As measured, ZnO (P63mc) has a band gap of 3.44 eV. ZnO [R3m] was studied in DFT (PBEsol), where its calculated smallest direct gap equals 0.683 eV.